First-principles data

hexagonal Sc4SnN2Se in P-6m2, no. 187
functional: r2SCAN meta-GGA
enthalpy of formation: -1.68 eV/atom

TiPt2 in I4/mmm, on the lattice of HfPt2
functional: DFT (PBEsol)
density of electronic states g(E) within roughly 0.2 eV on either side of the Fermi level: 0.861 states/eV per atom
mean carrier speed at the Fermi energy: 2.659 10⁵ m/s
direction-averaged Drude plasma frequency: 4.068 eV
intraband plasma frequency ωp (E ∥ ab): 4.449 eV
ħω_p,c: 3.171 eV
(ρλ)_avg over directions: 12.89 10⁻¹⁶ Ω m²

monoclinic RuGe2 in C2/m, no. 12, P = 20 GPa
functional: HSE03
remark: without LO-TO splitting
highest phonon wavenumber at q = 0 (without LO–TO splitting): 400 cm⁻¹

LiMgPtBi in F-43m
functional: HSE06 hybrid DFT
elastic constant C44: 38.24 GPa
VRH Poisson's ratio: 0.372
aggregate compressional wave velocity VP: 3.389 km/s
transverse sound velocity vt of the polycrystalline aggregate: 1.532 km/s
θD from elastic constants: 195.4 K